SiH2OCH(CH2N(CH3)2)(CH3)* on Ni(111) was studied in rev-vdW-DF2, where its shortest N–Ni bond length between adsorbate and surface equals 2.23 Å, its shortest Si–Ni bond length between adsorbate and surface equals 2.17 Å, its shortest H–Ni bond length between adsorbate and surface equals 1.57 Å, its maximum C–C bond distance in the adsorbate equals 1.54 Å, its max. C-N bond length (adsorbate) equals 1.49 Å and its carbon–oxygen bond length in the adsorbate equals 1.45 Å.

NO on clean NiSi(010) (Pnma setting, b the shortest axis) (molecularly adsorbed at 0.89 per nm²) was studied in r²SCAN+rVV10 (remark: the thin slab distorts; the surface is metastable, as it has a lower form; at best metastable, as a reacted form is lower in r2SCAN+rVV10), where its shortest bond from adsorbate N to surface Ni equals 1.91 Å, its shortest bond from adsorbate N to surface Si equals 1.77 Å, its shortest bond from adsorbate O to surface Si equals 1.69 Å and its largest change in N-O bond length on adsorption equals 0.310 Å.

Within r²SCAN+rVV10, adsorbed N2O on clean NiAl(110) (molecularly adsorbed at 1.08 per nm²) (remark: at best metastable, as a reacted form is lower in r2SCAN+rVV10) is found to have a shortest bond from adsorbate N to surface Ni of 1.92 Å, a shortest bond from adsorbate N to surface Al of 1.89 Å, a shortest bond from adsorbate O to surface Al of 1.82 Å, a largest change in N-O bond length on adsorption of 0.191 Å and a largest N-N bond length change upon adsorption of 0.168 Å.

N2 adsorbed on Ni-terminated δ-Ni2Si(100) (axes b < a < c) was studied in rev-vdW-DF2, where its shortest N–Ni bond length between adsorbate and surface equals 1.82 Å and its r(N–N) within the adsorbate equals 1.12 Å.